formula  symmetry  system  theory  remark  result
zincblende carborundum  -  Al replacing C, defect charge +1, spin moment 2 μ<sub>B</sub>, concentration 1·10²⁰ cm⁻³, neglecting scattering by free electrons and holes  HSE06 (partly with r2SCAN force constants) + T-matrix and Boltzmann transport  the same calculation in r2SCAN missed its lab check on dopants that give free carriers; leaves out scattering by the defect's spin or reorientation; rough, as its electronic state depends on the k-points  mean phonon-defect scattering rate from the mass change alone (2 THz) 0.019 ns⁻¹; mean phonon-defect scattering rate from the mass change alone (3 THz) 0.11 ns⁻¹; mean phonon-defect scattering rate from the mass change alone (4 THz) 0.38 ns⁻¹; mean phonon-defect scattering rate from the mass change alone (6 THz) 2.8 ns⁻¹; mean phonon-defect scattering rate from the mass change alone (8 THz) 15 ns⁻¹; mean phonon-defect scattering rate from the mass change alone (12 THz) 11 ns⁻¹
bare Mo(110) slab  -  C atom (bonded to 3 H and N; one of 3 alike) of intact adsorbed NMe3, surface concentration Γ = 0.89 nm⁻²  PBEsol ΔSCF on r2SCAN+rVV10 geometries  its lab check passed, but had no case like this  core-level C 1s binding energy (from the Fermi level, calibrated to one measured line) 285.69 eV
low quartz (silicon dioxide)  -  B interstitial, charge +2, spin 1/2, about C1 symmetry, nucleus: Si with 4 O at 1.56 to 1.71 Å and 1 B at 2.33 Å, 2.33 Å from the atom with the most spin  PBEsol on HSE06 geometries  this charge is never the stable one  net spin on the atom (in its Voronoi cell) 0.007 electrons
fluorinated MgO(111), with 13.1 bridging F per nm², after replacing 2.2 O per nm² by 2 F each  -  0.92 nm² cell  HSE06//r2SCAN+rVV10  a rebuilt layer, which a real surface needn't reach  highest occupied level of the slab's upper half (relative to vacuum) -7.29 eV; lowest unoccupied level of the slab's upper half (relative to vacuum) -1.59 eV
pair of neutral B and Te atoms in vacuum  -  collision treated classically, repulsive wall only, lowest state found, as a function of relative translational energy  scalar-relativistic LDA  not checked against measurements  momentum-transfer cross section (at 100 eV) 2.75 Å²; momentum-transfer cross section (at 300 eV) 1.52 Å²; momentum-transfer cross section (at 1000 eV) 0.705 Å²; momentum-transfer cross section (at 3000 eV) 0.297 Å²
Ru(0001) (clean surface)  -  reaction HfCp(NMe2)3 → C11H22HfN3* + H* (by C-H scission; HfCp(NMe2)3 = (cyclopentadienyl)tris(dimethylamido)hafnium) at a full inhibitor layer of 3-hexyne (bound by hexyne → C6H9* + ½ H2; 3.2 per nm²), cell footprint 1.57 nm²  r2SCAN+rVV10  -  Bader charge of the reacting Ru atom at the transition state 0.02 e; Bader charge of the reacting C atom at the transition state 0.49 e; Bader charge of the reacting H atom at the transition state -0.18 e
Si vacancy near the interface of SiO2 on 4H-SiC(11-20)  -  4-fold C-coordinated site in 4H-SiC, 3.8 Å away from interface 2  HISS  one site in one model; a metastable level in HSE06; the defect moves or rebonds away from this site; the same calculation in HSE06 missed its lab check  transition level above valence band of 4H-SiC (+1/-1) 2.18 eV
interstitial F in amorphous Ga-Zn-O with an Ga/Zn atomic ratio of 1/5  -  site where it relaxes to a fluoride ion in the -1 charge state, d(F–Zn) = 1.95, 2.02, 2.21 Å, E<sub>F</sub> = E<sub>C</sub>, μ_F = ½E(F<sub>2</sub>)  hybrid DFT (HSE06)  a learned potential made the glass; not checked against measurements; one site in one model  formation energy (charge -1) -3.88 eV
gas-phase fragmentation of TiCl<sub>2</sub>Br<sub>2</sub>⁺ to Br⁺ and neutral TiCl<sub>2</sub>Br  -  -  ωB97M-V//ωB97X-D3(BJ)  not checked against measurements; unsure, as CCSD(T) disagrees  dissociation energy at 0 K 4.11 eV
Ga in place of one Al atom 5.8 Å below the Al-terminated RuAl(100) surface  -  -  rev-vdW-DF2  this method missed its lab check on pure metals  substitution energy (Ga taken from gaseous GaH3 minus 3/2 H2, Al returned to solid Al) -0.76 eV
pair of neutral Co and Ru atoms in vacuum  -  lowest-energy electronic solution found, vs. two non-interacting atoms  scalar-relativistic MP2  not checked against measurements; less sure, as one determinant describes the pair poorly  interaction energy (0.9 Å apart) 175.7 eV; interaction energy (1 Å apart) 102.6 eV; interaction energy (2 Å apart) -1.342 eV
HfO<sub>2</sub> (polar orthorhombic, Pca2_1) co-doped with Al on 3.12% and Sc on 3.12% of cation sites, with charge-compensating vacancies on 1.56% of the O sublattice  -  stress-free boundary conditions, one quasirandom Hf<sub>30</sub>AlScO<sub>63</sub> simulation cell, whole-cell polarization switching that swaps polar and spacer layers  r2SCAN+rVV10  not checked against measurements; another path to the same state is lower  switching barrier 88.5 meV per formula unit
η2-CuAl  -  J ⟂ [001] within the (010) surface plane, single crystal, Fuchs-Sondheimer-type diffuse surfaces with p = 0  r2SCAN + a Boltzmann size-effect model  not checked against measurements; its bulk resistivity comes from a calculation that missed its lab check  square-wire resistivity at 295 K (5 nm wide) 23.9 μΩ cm; square-wire resistivity at 295 K (10 nm wide) 16.7 μΩ cm; square-wire resistivity at 295 K (20 nm wide) 12.2 μΩ cm
wurtzite GaN with Mg on 4.17% of the cation sites and Sn on 4.17% of the cation sites  -  stress-free, one quasi-random Ga44Mg2Sn2N48 cell  DFT (r2SCAN)  not checked against measurements  longitudinal sound speed along c at open circuit 7.99 km/s
TS for the gas-phase reaction of Al(CH<sub>3</sub>)<sub>3</sub> with cyclo[NHSiH<sub>2</sub>NHSiH<sub>2</sub>] to give Al(NHSiH<sub>2</sub>NHSiH<sub>2</sub>CH<sub>3</sub>)(CH<sub>3</sub>)<sub>2</sub>  -  singlet path; second reactant: a molecular model of a silazane ring of two Si; surface modeled: silicon nitride  ωB97X-D3(BJ)  -  Al-C distance (breaking bond) 2.09 Å; Al-C Mayer bond order (breaking bond) 0.64; Si-N distance (breaking bond) 1.91 Å; Si-N Mayer bond order (breaking bond) 0.71; Al-N distance (forming bond) 1.93 Å; Al-N Mayer bond order (forming bond) 0.61
Sn2 Y1  No. 63  at the r2SCAN equilibrium geometry, lattice constants ordered c < a < b  HSE06 + Boltzmann transport with a constant mean free path  the same calculation in r2SCAN missed its lab check; the mean Hall coefficient's sign depends on the scattering that is assumed  ordinary weak-field Hall coefficient at 295 K (negative if electron-like) (field along a) 0.529 ×10⁻¹⁰ m³/C; ordinary weak-field Hall coefficient at 295 K (negative if electron-like) (field along b) 0.543 ×10⁻¹⁰ m³/C; ordinary weak-field Hall coefficient at 295 K (negative if electron-like) (field along c) 0.596 ×10⁻¹⁰ m³/C; ordinary weak-field Hall coefficient at 295 K (negative if electron-like) (averaged over directions) 0.556 ×10⁻¹⁰ m³/C
aluminium nitride (AlN)  -  H interstitial paired with B replacing Al, most stable geometry for each charge state  DD-r2SCAN  not checked against measurements  transition level above valence band (+1/-1) 4.44 eV; pressure coefficient of the transition level's height above the valence band (+1/-1) 5 meV/GPa; pressure coefficient of the transition level's depth below the conduction band (+1/-1) 39 meV/GPa
N substituting for O at the 180° domain wall on (010) in ferroelectric orthorhombic (Pca2_1) Hf<sub>0.5</sub>Zr<sub>0.5</sub>O<sub>2</sub>  -  cations ordered in alternating (001) layers, wall conserving the tetragonal pattern and polar-layer registry, q = -1 defect on a 3-coordinate O site, (0.25, 0.75, 0.25) in the paraelectric parent cell, one per 53 Å² of wall, switching path with O inside its cation tetrahedron throughout  r2SCAN on r2SCAN+rVV10 geometries  not checked against measurements  barrier for the same area of wall without the defect 0.158 eV
amorphous InGaZnO4 of low density (5.24 g/cm³)  -  In atom (neighbours O at 2.08, 2.10, 2.21, 2.23, 2.29 and 2.63 Å; nearest metal Zn at 2.89 Å), defect-free, quenched sample 1  r2SCAN ΔSCF  not checked against measurements; a learned potential made the glass  core-level In 3d binding-energy shift (relative to its element's mean in the defect-free film) 0.48 eV
rutile phase of TiO<sub>2</sub>  -  coherent (111) epilayer on IrO<sub>2</sub>, Cm symmetry, axes referred to the ideal rutile cell, a ≤ b, monodomain, constant-strain response at 0 K  DFT (PBEsol)  the same calculation in r2SCAN+rVV10 missed its lab check; a very soft mode makes the permittivity uncertain normal to the film; functionals disagree on whether it's polar; the cell is polar, so this may be a frozen ferroelectric's response; its symmetry isn't settled; undoped rutile TiO2 comes out much too soft  mean static permittivity 560; static permittivity normal to the film 540; static permittivity along a 161; static permittivity along b 161; static permittivity along c 1350
dissociation of gaseous Sb(CF<sub>3</sub>)<sub>3</sub> into Sb(CF<sub>3</sub>)<sub>2</sub> and CF<sub>3</sub>  -  -  B2GP-PLYP-D3(BJ)//ωB97X-D3(BJ)  not checked against measurements  bond dissociation energy at 0 K 2.24 eV
amorphous In-Ga-Zn-O (In:Ga:Zn = 4:2:3)  -  O atom (bonded to 1 In, 1 Ga and 2 Zn; 2.99 Å from the defect) at an O vacancy (charge +2; the missing O was bonded to 1 In, 1 Ga and 1 Zn; nearest metals Zn at 2.1 Å, Ga at 2.4 Å, In at 2.5 Å, In at 3.0 Å and Zn at 3.0 Å)  HSE06 on r2SCAN geometries  such values missed their lab check; a learned potential made the glass  quadrupole coupling C_Q of ¹⁷O -2.61 MHz
aqueous reaction Si(NHSiH<sub>3</sub>)<sub>3</sub>-NH<sub>2</sub> + NH<sub>2</sub>O⁻ (Si–N scission, SiN_x cluster model)  -  3 additional explicit water molecules, 1 M etchant, associative mechanism  r2SCAN-D4/SMD//B3LYP-D4  this method missed its lab check  Gibbs energy of the reactant complex relative to the separated reactants (25 °C) 11.4 kJ/mol; Gibbs energy of the first transition state relative to the separated reactants (Si-O forms, 25 °C) 57.4 kJ/mol; Gibbs energy of the first intermediate relative to the separated reactants (adduct, 25 °C) 41.5 kJ/mol; Gibbs energy of the second transition state relative to the separated reactants (H transfer, 25 °C) 39.9 kJ/mol; Gibbs energy of the second intermediate relative to the separated reactants (adduct, 25 °C) 34.0 kJ/mol; Gibbs energy of the third transition state relative to the separated reactants (Si-O forms, 25 °C) 63.2 kJ/mol
gaseous AlCl2(dmp)  -  name: dichloro(3-dimethylaminopropyl)aluminium  ωB97X-D3(BJ)  -  zero-point energy 4.745 eV